According to MACE-MPA-0 (machine-learned potential), Y3Co2Sn3 (C2/m) (-2.25% biaxial strain in the (001) plane) has an energy relative to the unstrained cell of 10.83 meV/atom and a mean in-plane stress, positive in tension of -3.473 GPa.
At the PET-OMAD-S (machine-learned potential) level, rutile-type RuO2 (+4.5% shear deformation between [110] and [001]) shows an energy relative to the unstrained cell of 6.651 meV/atom and a shear stress of 4.636 GPa.
According to LDA, ordered In0.75Ga0.25As0.5Sb0.5 (Fmm2) (-1.5% (001) biaxial strain) has an energy relative to the unstrained cell of 3.274 meV/atom and a mean in-plane stress, positive in tension of -1.227 GPa.
According to MEAM (force field), Co2Pt (Cmcm) (-3.6% uniaxial strain along [100], other dimensions held) has an energy relative to the unstrained cell of 17.23 meV/atom and a uniaxial stress, positive in tension of -12.62 GPa.
At the CHGNet 0.3.0 (machine-learned potential) level, ordered PuAs0.75P0.25 (Pm-3m) (+1.5% (001) biaxial strain, out-of-plane dimension fixed) shows an energy relative to the unstrained cell of 4.254 meV/atom and a mean in-plane stress, positive in tension of 1.754 GPa.
According to r2SCAN, double perovskite ZnUBa2O6 (+4.5% (001) biaxial strain, out-of-plane dimension fixed) has an energy relative to the unstrained cell of 40.58 meV/atom and a mean in-plane stress, positive in tension of 8.139 GPa.
At the r2SCAN level, pyrochlore Sn2La2O7 (+1.5% shear deformation between [001] and [110]) shows an energy relative to the unstrained cell of 0.900 meV/atom and a shear stress of 1.371 GPa.
At the rev-vdW-DF2 level, ordered TiSe1.5Te0.5 (P-6m2) (-2.4% [0001] uniaxial strain) (remark: doubtful) shows an energy relative to the unstrained cell of 2.001 meV/atom.
According to SevenNet-l3i5 (machine-learned potential), Sc4C3 (I-43d) (-0.8% (110) biaxial strain) has an energy relative to the unstrained cell of 1.387 meV/atom and a mean in-plane stress, positive in tension of -2.073 GPa.
At the mBEEF level, ordered Sn0.5Ge0.5Se0.5Te0.5 (R3m) (+2% (10-10) biaxial strain, out-of-plane dimension fixed) shows an energy relative to the unstrained cell of 3.782 meV/atom and a mean in-plane stress, positive in tension of 1.019 GPa.
According to MACE-MPA-0 (machine-learned potential), Zn6Fe (Fm-3m) (+3% (111) biaxial strain, out-of-plane dimension fixed) has an energy relative to the unstrained cell of 16.10 meV/atom and a mean in-plane stress, positive in tension of 5.236 GPa.
At the r2SCAN level, monoclinic Ag2CO3 (-1.5% [100] uniaxial strain) shows an energy relative to the unstrained cell of 0.526 meV/atom and a uniaxial stress, positive in tension of -0.644 GPa.